Simulation summary

According to r²SCAN with HSE06's shift, amorphous Ti54Hf24Zr17Si5 oxide (remark: a learned potential made the glass) has a computed Tauc band gap of 4.30 eV and a RI at 633 nm of 2.239.
According to r²SCAN with HSE06's shift, a-HfO₂–Al₂O₃–TiO₂–SrO (59.1 mol% HfO₂, 13.6 mol% Al₂O₃, 20.5 mol% TiO₂, 6.8 mol% SrO) (remark: a learned potential made the glass) has a computed Tauc band gap of 4.60 eV and a RI at 633 nm of 2.012.
According to r²SCAN with HSE06's shift, a-Al₀.₈Si₀.₂O₀.₉N₀.₄₆ (remark: a learned potential made the glass) has a computed Tauc band gap of 4.93 eV and a RI at 633 nm of 1.798.
At the r²SCAN with HSE06's shift level, a-Zr₀.₈Y₀.₁₃Al₀.₀₇O₁.₀₉N₀.₅₄ (remark: a learned potential made the glass) shows a computed Tauc band gap of 3.53 eV and a RI at 633 nm of 2.375.
At the r²SCAN with HSE06's shift level, a-Si₀.₉₂Ca₀.₀₈O₀.₃₅N₁.₀₅ (remark: a learned potential made the glass) shows a computed Tauc band gap of 4.80 eV and a RI at 633 nm of 1.922.
At the r²SCAN with HSE06's shift level, a-Ge₂₄As₁₈Te₅₈ (at.%) (remark: a learned potential made the glass; this method failed a lab check: Tauc gap, between like materials) shows a computed Tauc band gap of 0.696 eV.
At the r²SCAN with HSE06's shift level, amorphous Al63Y29P8 oxide (remark: a learned potential made the glass) shows a computed Tauc band gap of 6.09 eV and a RI at 633 nm of 1.747.
At the r²SCAN with HSE06's shift level, a-Al₂O₃–MgO–B₂O₃–TiO₂ (48.8 mol% Al₂O₃, 27.2 mol% MgO, 11.2 mol% B₂O₃, 12.8 mol% TiO₂) (remark: a learned potential made the glass) shows a computed Tauc band gap of 4.21 eV and a RI at 633 nm of 1.711.
According to r²SCAN with HSE06's shift, a-Nb₂O₅–TeO₂ (47.1 mol% Nb₂O₅, 52.9 mol% TeO₂) (remark: a learned potential made the glass) has a computed Tauc band gap of 3.73 eV and a RI at 633 nm of 2.166.
According to r²SCAN with HSE06's shift, amorphous Sb33Ge31S36 (remark: a learned potential made the glass; this method failed a lab check: Tauc gap, between like materials) has a computed Tauc band gap of 0.573 eV.
According to r²SCAN with HSE06's shift, a-Al₂O₃–HfO₂–SiO₂ (29.9 mol% Al₂O₃, 41.6 mol% HfO₂, 28.6 mol% SiO₂) (remark: a learned potential made the glass) has a computed Tauc band gap of 5.94 eV and a RI at 633 nm of 1.785.
According to r²SCAN with HSE06's shift, a-Al₀.₅₁Mg₀.₂₉Y₀.₂O₀.₉₄N₀.₂₈ (remark: a learned potential made the glass) has a computed Tauc band gap of 4.31 eV and a RI at 633 nm of 1.854.
According to r²SCAN with HSE06's shift, a-Sb₄₅S₅₅ (at.%) (remark: a learned potential made the glass; this method failed a lab check: Tauc gap, between like materials) has a computed Tauc band gap of 1.37 eV.
According to r²SCAN with HSE06's shift, a-Ga₂O₃–SnO₂–SiO₂ (22.7 mol% Ga₂O₃, 40.5 mol% SnO₂, 36.8 mol% SiO₂) (remark: a learned potential made the glass) has a computed Tauc band gap of 3.29 eV and a RI at 633 nm of 1.817.
According to r²SCAN with HSE06's shift, a-SnO₂–Ga₂O₃–In₂O₃–ZnO (76 mol% SnO₂, 9.4 mol% Ga₂O₃, 7.6 mol% In₂O₃, 7 mol% ZnO) (remark: a learned potential made the glass) has a computed Tauc band gap of 2.41 eV and a RI at 633 nm of 2.038.
At the r²SCAN with HSE06's shift level, a-Bi₂O₃–PbO (43.9 mol% Bi₂O₃, 56.1 mol% PbO) (remark: a learned potential made the glass) shows a computed Tauc band gap of 2.81 eV and a RI at 633 nm of 2.415.
According to r²SCAN with HSE06's shift, a-HfO₂–MgO (57 mol% HfO₂, 43 mol% MgO) (remark: a learned potential made the glass) has a computed Tauc band gap of 5.55 eV and a RI at 633 nm of 1.947.
According to r²SCAN with HSE06's shift, amorphous As48Se40Te12 (remark: a learned potential made the glass; this method failed a lab check: Tauc gap, between like materials) has a computed Tauc band gap of 1.16 eV.
According to r²SCAN with HSE06's shift, a-Y₂O₃–HfO₂ (81.8 mol% Y₂O₃, 18.2 mol% HfO₂) (remark: a learned potential made the glass) has a computed Tauc band gap of 5.34 eV and a RI at 633 nm of 1.996.
According to r²SCAN with HSE06's shift, a-Ge₃₄Sb₁₂Te₅₄ (at.%) (remark: a learned potential made the glass; this method failed a lab check: Tauc gap, between like materials) has a computed Tauc band gap of 0.404 eV.
At the r²SCAN with HSE06's shift level, amorphous Hf56Si44 oxynitride with 35% N (remark: a learned potential made the glass) shows a computed Tauc band gap of 3.88 eV and a RI at 633 nm of 2.042.
At the r²SCAN with HSE06's shift level, a-Ge₅As₂₄Sb₂₂Se₄₉ (at.%) (remark: a learned potential made the glass; this method failed a lab check: Tauc gap, between like materials) shows a computed Tauc band gap of 1.11 eV.
At the r²SCAN with HSE06's shift level, a-La₂O₃–TiO₂ (39.9 mol% La₂O₃, 60.1 mol% TiO₂) (remark: a learned potential made the glass) shows a computed Tauc band gap of 4.64 eV and a RI at 633 nm of 2.137.
According to r²SCAN with HSE06's shift, a-Sn₈Se₅₁S₄₁ (at.%) (remark: a learned potential made the glass; this method failed a lab check: Tauc gap, between like materials) has a computed Tauc band gap of 1.56 eV.
At the r²SCAN with HSE06's shift level, a-SnO₂–Al₂O₃–ZrO₂–In₂O₃ (49.1 mol% SnO₂, 14.7 mol% Al₂O₃, 28.2 mol% ZrO₂, 8 mol% In₂O₃) (remark: a learned potential made the glass) shows a computed Tauc band gap of 3.56 eV and a RI at 633 nm of 1.993.
According to r²SCAN with HSE06's shift, a-Si₂₈Te₇₂ (at.%) (remark: a learned potential made the glass; this method failed a lab check: Tauc gap, between like materials) has a computed Tauc band gap of 1.26 eV.
According to r²SCAN with HSE06's shift, amorphous Hf62Zr38 oxynitride with 47% N (remark: a learned potential made the glass) has a computed Tauc band gap of 2.92 eV and a RI at 633 nm of 2.512.
According to r²SCAN with HSE06's shift, amorphous Ti39Te61 oxide (remark: a learned potential made the glass) has a computed Tauc band gap of 3.51 eV and a RI at 633 nm of 2.257.
According to r²SCAN with HSE06's shift, amorphous Hf oxide (remark: a learned potential made the glass) has a computed Tauc band gap of 5.35 eV and a RI at 633 nm of 2.107.
At the r²SCAN with HSE06's shift level, a-Al₂O₃–MgO–B₂O₃ (54.4 mol% Al₂O₃, 40 mol% MgO, 5.6 mol% B₂O₃) (remark: a learned potential made the glass) shows a computed Tauc band gap of 5.22 eV and a RI at 633 nm of 1.655.
According to r²SCAN with HSE06's shift, a-In₂O₃–WO₃–MgO (50.4 mol% In₂O₃, 30.1 mol% WO₃, 19.5 mol% MgO) (remark: a learned potential made the glass) has a computed Tauc band gap of 3.38 eV and a RI at 633 nm of 2.064.
At the r²SCAN with HSE06's shift level, amorphous Al67Hf33 oxide (remark: a learned potential made the glass) shows a computed Tauc band gap of 5.89 eV and a RI at 633 nm of 1.842.